According to hybrid DFT (HSE06), copper substituting for yttrium in cubic Y<sub>2</sub>O<sub>3</sub> (Ia-3, no. 206) (charge +1, spin 1/2, on the Y site with 6 O at a mean 2.28 Å, about C1 symmetry, nucleus: Cu with 4 O at 1.86 to 1.91 Å, part of the defect, 3.23 Å from the atom with the most spin) (remark: not checked against measurements) has a copper-63 quadrupolar coupling constant of 102 MHz and an asymmetry parameter η of 0.34.
At the r2SCAN on r2SCAN+rVV10 geometries level, a Zr atom (in a molecule with no bond to the surface; bonded to 4 N) of intact adsorbed Zr(NMe2)4 on α-cristobalite SiO<sub>2</sub>(101) surface with 2.4 OSi(CH3)3 and 2.4 OH groups per nm² (coverage 0.61 per nm²) (remark: one of several forms of this termination) shows an atoms-in-molecules (AIM) charge on Zr in the ground state of 2.33 e, a Bader atomic charge q(Zr) in the core-hole final state, hole charge counted of 2.23 e and an increase in the adsorbate's Bader electron population with the core hole (an overestimate of the charge transfer) of 0.06.
At the DFT (r2SCAN) level, an In atom (bonded to 5 O; 3.77 Å from the defect) at interstitial H (charge -1; as a hydroxyl; nearest metals Zn at 2.6 Å, Zn at 2.7 Å, In at 3.0 Å, Ga at 3.5 Å and In at 3.8 Å) in low-density a-InGaZnO<sub>4</sub> (ρ = 4.75 g/cm³) (remark: not checked against measurements; a learned potential made the glass; the structure isn't a minimum in HSE06; metals trap two of the electrons, and in HSE06 such forms are almost never as stable as charge +1; includes a lasting rearrangement of the glass; without the cell's charged background, about 0.2 eV higher per unit of positive charge; with the core hole its sign may differ) shows an initial-state In 1s core-level binding energy shift relative to the In average in the defect-free film of 0.24 eV and an initial-state In 1s core-level binding energy shift relative to the same atom in the defect-free structure of 0.40 eV.
According to LAK on r2SCAN geometries, an O atom (bonded to 1 In, 1 Ga and 1 Zn; 3.23 Å from the defect) at interstitial H (charge +1; as a hydroxyl; nearest metals Ga at 2.4 Å, Ga at 2.8 Å, Ga at 2.8 Å, Zn at 2.8 Å and Ga at 2.9 Å) in amorphous In-Ga-Zn-O (In:Ga:Zn = 1:2:1) (remark: such values missed their lab check; a learned potential made the glass; includes a lasting rearrangement of the glass) has a ¹⁷O C_Q of 4.93 MHz.
According to HSE06 on r2SCAN geometries, an O atom (bonded to 3 In and 1 Zn; 3.43 Å from the defect) at an O vacancy holding one H (charge +1; as H on metal; the missing O was bonded to 3 In; nearest metals In at 2.1 Å, In at 2.2 Å, In at 2.2 Å, In at 3.0 Å and In at 3.5 Å) in amorphous In-Ga-Zn-O (In:Ga:Zn = 4:1:1) (remark: such values missed their lab check; a learned potential made the glass) has a ¹⁷O C_Q of -3.24 MHz.
At the B3LYP-D4/C-PCM level, wet-chemical oxidation of the Si-C bond of Si(OSiH<sub>3</sub>)(OH)<sub>2</sub>-CH<sub>3</sub> (low-k organosilicate cluster model) by aqueous HO<sub>2</sub>⁻ (3 further explicit waters, etchant at 1 mol/L, multistep oxidation) (remark: this method missed its lab check) shows a Gibbs energy change at 25 °C on going from the structure at the foot of the ωB97M-V barrier to the one at its top of 122.7 kJ/mol.
At the DD-RSH-CAM level, interstitial titanium in CdTe (remark: a lower state may be missing; spin-orbit coupling matters here, and is left out; less sure for a partly filled d or f shell; a charge may not be stable; this method missed its lab check) shows a (+3/+2) level relative to the valence band maximum of 0.09 eV and a (+3/+2) level's depth below the conduction band minimum of 1.87 eV.
According to DFT (r2SCAN), a magnesium–sulfur defect pair (Mg<sub>Hf</sub>–S<sub>O</sub>) in monoclinic HfO<sub>2</sub> (charge +2, at a 3-fold site of O, C1 symmetry, local vibrational mode: the 2nd highest of 2, mainly a stretch of O-S) (remark: its lab check passed, but had no case like this; may lie within the host's longitudinal optical band) has a ν<sub>harm</sub> of 835 cm^-1 and a vibrational frequency in the harmonic approximation with the defect's sulfur-32 replaced by sulfur-34 of 829 cm^-1.
At the DFT (r2SCAN) level, copper substituting for silicon in zinc-blende Si<sub>0.5</sub>Ge<sub>0.5</sub> (F-43m, no. 216) (an ordered alloy, net spin 1 μB at charge -2 and 0 μB at charge -3) (remark: one charge would lose its carrier to a band; such barriers missed their lab check, and real ones can be far lower) shows a Marcus barrier height for electron trapping at the defect with charge -2 of 0.09 eV and a Marcus barrier for valence-band hole capture by the -3 charge state of 2.02 eV.
At the G0W0@ωB97X-D3(BJ)//ωB97X-D3(BJ) level, gaseous SiH3(NH2) (name: aminosilane) (remark: not checked against measurements) shows a vertical ionization energy from occupied level 7 (counted from the HOMO, degenerate levels as one) of 27.1 eV.
According to r2SCAN+rVV10, a single aluminum adatom at an A-type step, with its square microfacet, on Ti(0001) (remark: this method missed its lab check on metal adatoms) has an adsorption energy at the step foot, relative to the free atom (negative = bound) of -4.453 eV.
According to DD-r2SCAN, nickel substituting for boron in cubic BAs (net spin 2 μB at charge -1 and 1 μB at charge -2) (remark: from an extrapolated curve; such barriers missed their lab check, and real ones can be far lower) has an electron capture barrier E<sub>b</sub> (classical, CCD, initial charge state q = -1) of 0.01 eV.
At the DFT (r2SCAN) level, an O atom (bonded to 3 Ga; 3.34 Å from the defect) at interstitial H (charge +1; as a hydroxyl; nearest metals Ga at 2.3 Å, Ga at 2.4 Å, Ga at 2.7 Å, Ga at 2.7 Å and Ga at 3.0 Å) in amorphous Ga2O3 (remark: not checked against measurements; a learned potential made the glass; without the cell's charged background, about 0.2 eV higher per unit of positive charge; with the core hole its sign may differ) shows an initial-state O 1s core-level binding energy shift relative to the O average in the defect-free film of -0.17 eV and an initial-state O 1s core-level binding energy shift relative to the same atom in the defect-free structure of 0.10 eV.
At the RPBE//r2SCAN+rVV10 level, the etch step (*Ge)2(*GeH)Ge(OH) + HBr(g) → (*Ge)2(*GeH)GeBr + H2O(g) (HBr replacing OH) on Ge(100)-(2×1) surface with one OH and one H per dimer (all OH on the same side of the dimer row) (at the Ge that starts bonded to O at 1.80, Ge at 2.44, Ge at 2.45 and Ge at 2.52 Å, whose 1.80 Å bond breaks, 1.28 nm² cell) (remark: not checked against measurements) shows an overall reaction energy (isolated reactants to isolated products) of -0.75 eV, an E(adsorbed products) − E(separated reactants) of -0.85 eV and a desorption energy E<sub>des</sub> of the volatile product of 0.10 eV.
At the RPBE//rev-vdW-DF2 level, the reaction Ni(cyclo[C(CHCH3)CHCHCHCH])* → Ni* + cyclo[C(CHCH3)CHCHCHCH]* on Ni-terminated δ-Ni2Si(100) (axes b < a < c) precovered with 15.3 Si per nm² (1.05 nm² cell) (remark: the saddle has no imaginary mode on a rigid slab; DFT didn't follow the whole path; the saddle is mainly another motion than the bond's breaking) shows a forward activation barrier from the adsorbed reactant of 0.94 eV and a reverse barrier referenced to the products adsorbed separately of 0.89 eV.
At the DD-PBE0 level, interstitial H in amorphous In-Ga-Sn oxide (In:Ga:Sn = 4:1:1) (155-atom sample no. 2, Fermi level at the conduction band minimum, against ½H2) (remark: a learned potential made the glass; not checked against measurements) shows a formation energy at the most stable site in charge state +1 of -1.16 eV and a formation energy of the charge -1 defect at its most stable site, with only hydrides counted in the -1 state of 0.44 eV.
According to LAK on r2SCAN geometries, an O atom (bonded to 2 Ga and 1 Zn at 1.84 to 2.02 Å) in a-Ga-Zn-O (cation ratio Ga:Zn = 2:1) (defect-free, quenched sample 7) (remark: such values missed their lab check; a learned potential made the glass) has a ¹⁷O C_Q of 5.86 MHz.
According to optB88-vdW//rev-vdW-DF2, the reaction Cu(CF2C(O)CHC(CF3)O)(cod)* → Cu(CF2C(O)CHC(CF3)O)* + cod* on Al/Cu-terminated η2-CuAl(001) (axes b < c < a) (cod: 1,5-cyclooctadiene) (remark: this method puts whole depositions too far uphill) has a reaction energy E<sub>rxn</sub>, non-interacting separate adsorbates of -0.35 eV.
At the ωB97M-V/SMD//B3LYP-D4 level, the step SiF<sub>3</sub>(Si(GeH<sub>3</sub>)<sub>3</sub>) + H<sub>2</sub>O → SiF<sub>3</sub>(OH) + SiH(GeH<sub>3</sub>)<sub>3</sub> in aqueous medium (undissociated molecules at 1 mol/L in pure water, no explicit solvent) (remark: checked against only a few measurements) shows a reaction Gibbs energy Δ<sub>r</sub>G at 25 °C of -102.2 kJ/mol and a change in electronic energy on reaction of -80.3 kJ/mol.
According to HSE06 on r2SCAN geometries, Si-substituted cubic BN (F-43m) ([Si] = 1.3×10²¹ cm⁻³, 1.56% of N sites) (periodic array of neutral dopants, at the undoped r2SCAN lattice, site symmetry 3m, no spin-orbit coupling) (remark: not checked against measurements; another form is close in energy, and other methods may prefer it) has a magnetic moment per dopant atom of 1 μB, an atom-resolved magnetic moment M(Si) of 0.21 μB and a magnetic moment on the neighbours of Si of 0.29 μB.
At the DFT (r2SCAN) level, Y on Nb's site in Nb4N3 (I4/mmm) (the lowest of the inequivalent sites) (remark: not checked against measurements) shows a heat of solution of yttrium (references: bulk Y and bulk Nb) of -0.50 eV.
At the hybrid DFT (HSE06) level, W substituting for Hf next to a S vacancy in free-standing monolayer 1T-HfS<sub>2</sub> (remark: depends on the cell's size; not checked against measurements) shows an E<sub>b</sub> (neutral pair from neutral constituents, energy cost of separating the pair) of 1.03 eV.
According to DFT (r2SCAN), decohesion at a (10-10) layer of zinc atoms substituting for aluminum in AlN (P6<sub>3</sub>mc, no. 186) (wurtzite structure, 1.62 Zn per nm² or 1 per 4 primitive cells of the plane, neutral cell, cut between atomic planes 1.79 Å apart, with Al and N outermost on both sides) has a largest site magnetic moment with the two halves moved rigidly far apart of 0.54 μB.
At the optB88-vdW//rev-vdW-DF2 level, NH<sub>3</sub>* + F* → NH<sub>2</sub>* + HF* over Ir(211) at an F precoverage of 12.8 per nm² (1.09 nm² cell) (remark: the same calculation in rev-vdW-DF2 missed its lab check on clean surfaces' barriers; the layer rearranges into a higher form than its reference, and a lower one may exist) shows an E<sub>a</sub> relative to separately adsorbed reactants of 1.30 eV.
At the r2SCAN molecular dynamics level, the recoil ejection of AlF2 from the surface of fluorinated α-Al2O3(0001), with 15.3 bridging F per nm², then modified (O replaced by 2 F: 1.5 per nm²) (kick along the outward normal to the group AlF2 as a whole, which has 3 Al-F bonds to the surface and whose Al lies 1.10 Å below the highest atom, 1.37 nm² cell at 0 K, one trajectory after a recoil of 11.42 eV) shows a peak restoring force on the AlF<sub>2</sub> group of 4.51 eV/Å, a Δz of AlF<sub>2</sub> at F<sub>max</sub> of 0.860 Å, an AlF<sub>2</sub> exit angle relative to the normal as it clears the surface of 8 deg, an in-plane COM kinetic energy of the outgoing AlF<sub>2</sub> as it escapes the surface of 0.04 eV, an internal kinetic energy of AlF<sub>2</sub> at the moment of escape of 0.26 eV and a total kinetic energy of the slab atoms at the moment the AlF<sub>2</sub> comes clear of 0.39 eV.
At the r2SCAN+rVV10 level, one NH3 molecule in low-k organosilicate glass (SiCOH) with a 1:3 CH3:Si ratio (Si<sub>30</sub>C<sub>10</sub>O<sub>55</sub>H<sub>30</sub> supercell) (at one cell's bottleneck, centred 1.11 Å from the nearest atom of the undisturbed glass, closest contact H to H 2.08 Å, at the transition state) (remark: the glass is a bond-switching model; a lower path may be missing; the top is approximate, as no saddle converged) shows a 7th largest harmonic wavenumber of the guest species with the host immobilized of 360 cm^-1, a 8th largest harmonic wavenumber of the guest species with the host immobilized of 320 cm^-1, a 9th largest harmonic wavenumber of the guest species with the host immobilized of 210 cm^-1, a 10th largest harmonic wavenumber of the guest species with the host immobilized of 180 cm^-1 and a 11th largest harmonic wavenumber of the guest species with the host immobilized of 140 cm^-1.
According to binary-encounter-Bethe (BEB) theory on G0W0 levels//ωB97X-D3(BJ), gaseous NiBr(NH2) (name: amidobromonickel) (remark: not checked against measurements) has a total electron ionization (EI) cross-section maximum of 10.2 Å² and an electron kinetic energy at the ionisation cross-section peak (E<sub>peak</sub>) of 81 eV.
At the HSE06 on r2SCAN geometries level, a Zn atom (bonded to 4 O; 3.70 Å from the defect) at interstitial H (charge -1; as H on metal; nearest metals Zn at 1.6 Å, Ga at 1.9 Å, Ga at 2.7 Å, Zn at 2.7 Å and Zn at 3.6 Å) in amorphous In-Ga-Zn oxide (In:Ga:Zn = 1:3:2) (remark: such values missed their lab check; a learned potential made the glass; usually not the lowest form at this charge) shows a nuclear quadrupole coupling constant C_Q of ⁶⁷Zn of -14.5 MHz.
At the DFT (LDA) level, AbA AbA-stacked WSSe bilayer with the lower layer ordered Se-W-S and the upper layer S-W-Se, from the bottom (under a vertical pressure of 4 GPa, sites lettered from the bottom, anions in capitals) (remark: not checked against measurements) shows a stacking energy (enthalpy) relative to AbA BcB of 218.68 meV per unit cell and an interlayer separation measured between the facing planes of atoms of 3.240 Å.
At the r2SCAN with semicore states level, a Ga atom (bonded to 4 O at 1.83 to 1.89 Å) in a-Ga-Zn-O (cation ratio Ga:Zn = 1:5) (defect-free, quenched sample 7) (remark: such values missed their lab check; a learned potential made the glass) shows a ⁷¹Ga quadrupole coupling constant (C_Q) of -14.1 MHz.
According to r2SCAN+rVV10, an N atom (bonded to 2 Si and 2 Ti of the surface) of reacted Co(CO)3(NO) (split into C3CoO3 (on Si and Ti), N (on Si and Ti) and O (on Si and Ti)) on bare C54-TiSi2(001) (coverage 0.64 per nm²) (remark: the thin slab distorts; the surface is metastable, as it has a lower form; other products may be lower) has a distance from adsorbate N to the bonded surface Si atom of 1.76 Å, a closest N–Ti contact distance to the surface of 2.06 Å, a d<sub>max</sub>(N–Ti) to the surface of 2.11 Å and a vertical distance above the highest heavy atom of the adsorbate-free surface of 0.0 Å.
At the r2SCAN on r2SCAN+rVV10 geometries level, an isolated slab with 6 metal-atom layers built from bulk P21/c Hf<sub>0.5</sub>Zr<sub>0.5</sub>O<sub>2</sub> in the (-111) orientation (Hf and Zr in alternate planes, bare, doped with 2 Sc for Hf and 1 O vacancy per 44 Å² cell, dopants in the second cation layer) (remark: the same calculation in r2SCAN+rVV10 missed its lab check; includes a move of the O vacancy to the surface) shows an E<sub>seg</sub> relative to the middle of the film (negative means favorable) of -0.292 eV per Sc.